the reaction NbI5* → NbI4* + I* on Si-terminated NbSi2(10-12) precovered with 9.8 H per nm², 1.53 nm² cell | harmonic transition-state theory on r²SCAN+rVV10//rev-vdW-DF2 (remark: the same calculation in rev-vdW-DF2 missed its lab check on clean surfaces' barriers; the surface itself rearranges; the layer rearranges into a higher form than its reference, and a lower one may exist; any barrier to entering the layer is left out; may be too fast, as any rise to the separated fragments isn't counted) | log10(sr) at 300 °C, with sr the reactive sticking coefficient without blocking by the layer: 0.0